With B2GP-PLYP-D3(BJ)//ωB97X-D3(BJ), we obtain for the gas-phase dissociative ionization e⁻ + GeH2Et2 → GeHEt2⁺ + H + 2 e⁻ (remark: not checked against measurements) a thermochemical reaction threshold ΔE(0 K) of 10.05 eV.
With PBE0-D3(BJ)//ωB97X-D3(BJ), we obtain for the gas-phase dissociative ionization e⁻ + GeMe2Br2 → GeMeBr2 + CH3⁺ + 2 e⁻ (remark: not checked against measurements) a thermochemical reaction threshold ΔE(0 K) of 13.18 eV.
With r2SCAN-D4//ωB97X-D3(BJ), we obtain for dissociative electron attachment to gas-phase GeF(NH2)2 forming NH2⁻ and GeF(NH2) (remark: not checked against measurements) a thermochemical reaction threshold ΔE(0 K) of 0.86 eV.
Calculations on the gas-phase dissociative ionization e⁻ + InMe(NH2) → InMe⁺ + NH2 + 2 e⁻ with PBE0-D3(BJ)//ωB97X-D3(BJ) (remark: not checked against measurements) yield a thermochemical reaction threshold ΔE(0 K) of 8.91 eV.
Calculations on the gas-phase dissociative electron attachment e⁻ + InMe(O2CH) → InMe⁻ + O2CH with B2GP-PLYP-D3(BJ)//ωB97X-D3(BJ) (remark: not checked against measurements) yield a thermochemical reaction threshold ΔE(0 K) of 2.99 eV.
Calculations on the gas-phase dissociative ionization e⁻ + MeCpH → MeCp + H⁺ + 2 e⁻ (parent molecule: 1-methylcyclopentadiene) with r2SCAN-D4//ωB97X-D3(BJ) yield a thermochemical reaction threshold ΔE(0 K) of 16.80 eV.
Calculations on the gas-phase ion-pair formation e⁻ + FeCp(OH) → FeCp⁺ + OH⁻ + e⁻ with ωB97M-V//ωB97X-D3(BJ) (remark: not checked against measurements) yield a thermochemical reaction threshold ΔE(0 K) of 9.41 eV.
With B2GP-PLYP-D3(BJ)//ωB97X-D3(BJ), we obtain for dissociative ionization of gas-phase TeOF2 by electron impact to give TeOF⁺ + F + 2e⁻ (remark: not checked against measurements) a thermochemical reaction threshold ΔE(0 K) of 13.34 eV.
Calculations on the dissociation of an isolated SiH(NCO) molecule into Si(NCO) and H⁻ upon capture of a free electron with B2GP-PLYP-D3(BJ)//ωB97X-D3(BJ) (remark: not checked against measurements) yield a thermochemical reaction threshold ΔE(0 K) of 2.51 eV.
Calculations on the dissociation of an isolated MnI(CO)2 molecule into Mn(CO)2 and I⁻ upon capture of a free electron with PBE0-D3(BJ)//ωB97X-D3(BJ) (remark: not checked against measurements) yield a thermochemical reaction threshold ΔE(0 K) of -0.02 eV.
With ωB97M-V//ωB97X-D3(BJ), we obtain for the appearance of H⁺ from gaseous MoHF5 under electron impact (co-products: MoF5 + 2 e⁻) (remark: not checked against measurements) a thermochemical reaction threshold ΔE(0 K) of 14.51 eV.
With ωB97M-V//ωB97X-D3(BJ), we obtain for the gas-phase dissociative electron attachment e⁻ + CH2FI → CH2I⁻ + F (remark: not checked against measurements) a thermochemical reaction threshold ΔE(0 K) of 3.51 eV.
With CCSD(T)//ωB97X-D3(BJ), we obtain for the gas-phase dissociative ionization e⁻ + MgMe(NH2) → Mg(NH2) + CH3⁺ + 2 e⁻ (remark: not checked against measurements) a thermochemical reaction threshold ΔE(0 K) of 12.56 eV.
With PBE0-D3(BJ)//ωB97X-D3(BJ), we obtain for the gas-phase dissociative ionization e⁻ + SiH3(OtBu) → SiH2(OtBu)⁺ + H + 2 e⁻ (remark: not checked against measurements) a thermochemical reaction threshold ΔE(0 K) of 10.44 eV.
Calculations on the gas-phase dissociative ionization e⁻ + CuCp(C2Me2) → Cu(C2Me2) + Cp⁺ + 2 e⁻ (C2Me2: 2-butyne) with PBE0-D3(BJ)//ωB97X-D3(BJ) (remark: not checked against measurements) yield a thermochemical reaction threshold ΔE(0 K) of 11.71 eV.
Calculations on dissociative attachment of a free electron to an isolated NH molecule producing N and H⁻ with ωB97M-V//ωB97X-D3(BJ) (remark: not checked against measurements) yield a thermochemical reaction threshold ΔE(0 K) of 2.69 eV.